Task: estimate the HSE06 hybrid DFT result for LaIF2 (R-3m).
Answer: computed bandgap energy 4.74 eV

Task: estimate the a fit to the RPA's screening (on r²SCAN's bands) result for Sn2SbSe2I3 (Cmc21).
Answer: range-separation parameter 1.16 Å⁻¹

Q: What does r2SCAN meta-GGA give for TlMg4SbAs2 (P4/mmm, #123)?
A: The mass density is 4.47 g/cm³ and the cohesive energy is 2.64 eV atom⁻¹.

Q: What does DFT (PBEsol) give for FeTi5Ge2 (Cmcm, #63)?
A: The ΔEf is -0.55 eV atom⁻¹.

Q: What does r2SCAN meta-GGA give for BaSiN2 (I-42d)?
A: The ΔEf is -1.26 eV atom⁻¹.

Q: What does HSE06, changed by as much as spin-orbit coupling changes PBE's give for Pb2OF2 (Pnma, #62) (gap: HSE06, wavelength: 589, thickness: 500)?
A: The computed band-gap energy (incl. SOC) is 3.72 eV.

Q: What does r²SCAN+U give for GaFeAs2O8 (P2/m, #10)?
A: The magnetic moment per atom is 0.00 Bohr magnetons per atom.

Task: estimate the r2SCAN meta-GGA result for Sn2CuEu (Cmcm, #63).
Answer: magnetic moment per atom 0.00 Bohr magnetons per atom

Task: estimate the r²SCAN+U linear response result for TiCrSiO5 (C2/c, #15) (transition: Néel).
Answer: molecular-field Néel point from a linear-response calculation 539 K, θCW (linear response) -158 K and magnon band width W_mag (linear-response method) 383 meV

Task: estimate the r2SCAN meta-GGA result for Co2ScGe2 (I4/mmm, #139).
Answer: K0 151 GPa

Task: estimate the r²SCAN+U+rVV10 result for MnCl2 (Pnnm, #58).
Answer: maximum local moment m_max 4.47 Bohr magnetons, magnetization 0.00 T and E(lowest non-FM order) − E(FM) -32.8 meV per magnetic atom

Task: estimate the r²SCAN+U result for K2LiNi3O8 (R-3m).
Answer: ΔEf -1.12 eV atom⁻¹